{"formula": "bare (100)-oriented germanium surface with asymmetric dimers in a primitive (2×2) pattern", "case": "N atom (in C9H17N2Zr; bonded to 2 C and Zr) of the adsorbed product of the step ZrCp(NMe2)3 → Zr(C5H5)(NMe2)2* + NMe2*, θ = 0.78 nm⁻²", "xc": "r²SCAN+rVV10", "remark": "the product may have lower forms", "shortest bond length N-C [Å]": 1.44, "longest bond length N-C [Å]": 1.46, "bond length N-Zr [Å]": 2.01, "height above the adsorbate-free surface's top heavy atom [Å]": 2.5}
{"formula": "half-monolayer (2×1) phase of O in triply coordinated sites on W(110)", "case": "N atom (in C2H6N; bonded to 2 C, and to 2 W of the surface) of the adsorbed product of the step SiMe3(NMe2) → SiMe3* + NMe2*, θ = 0.88 nm⁻²", "xc": "r²SCAN+rVV10", "remark": "the product may have lower forms", "shortest bond length N-C [Å]": 1.46, "longest bond length N-C [Å]": 1.48, "shortest bond length N-W (to the surface) [Å]": 2.16, "longest bond length N-W (to the surface) [Å]": 2.23, "height above the adsorbate-free surface's top heavy atom [Å]": 0.7}
{"formula": "clean NiSi(010) slab (Miller indices referred to the Pnma cell with b shortest)", "case": "N atom (in C8H24N4Ta; bonded to 2 C and Ta, and to Si of the surface) of reacted Ta(NMe2)5 (split into C8H24N4Ta (on Ni and Si) and C2H6N (on Ni and Si)), θ = 0.44 nm⁻²", "xc": "r²SCAN+rVV10", "remark": "the thin slab distorts; the surface is metastable, as it has a lower form; other products may be lower", "shortest bond length N-C [Å]": 1.47, "longest bond length N-C [Å]": 1.49, "bond length N-Ta [Å]": 2.18, "bond length N-Si (to the surface) [Å]": 1.91, "height above the adsorbate-free surface's top heavy atom [Å]": 1.9}
{"formula": "clean (111) surface of iridium", "case": "N atom (in C4H12N2Si; bonded to 2 C and Si, and to Ir of the surface) of reacted SiH2(NMe2)2 (split into C4H12N2Si (on Ir) and 2 × H (on Ir)), θ = 0.98 nm⁻²", "xc": "r²SCAN+rVV10", "remark": "other products may be lower", "shortest bond length N-C [Å]": 1.47, "longest bond length N-C [Å]": 1.48, "bond length N-Si [Å]": 1.82, "bond length N-Ir (to the surface) [Å]": 2.21, "height above the adsorbate-free surface's top heavy atom [Å]": 2.3}
{"formula": "AlN(0001) with a 3:4 ratio of adsorbed F to top-layer Al", "case": "N atom (bonded to 2 C and Si, and to Al of the surface) of intact adsorbed SiMe3(NMe2), θ = 1.00 nm⁻²", "xc": "r²SCAN+rVV10", "remark": "the slab has an unscreened polarization field; a bond of the surface opens", "shortest bond length N-C [Å]": 1.51, "longest bond length N-C [Å]": 1.52, "bond length N-Si [Å]": 1.91, "bond length N-Al (to the surface) [Å]": 2.08, "height above the adsorbate-free surface's top heavy atom [Å]": 0.5}
{"formula": "bare Cu(100)", "case": "N atom (in C6H16NSi; bonded to 2 C and Si) of reacted SiH3(NiPr2) (split into C6H16NSi (on Cu) and H (on Cu)), coverage 0.99 per nm²", "xc": "r²SCAN+rVV10", "remark": "other products may be lower", "shortest bond length N-C [Å]": 1.47, "longest bond length N-C [Å]": 1.48, "bond length N-Si [Å]": 1.71, "height above the adsorbate-free surface's top heavy atom [Å]": 3.2}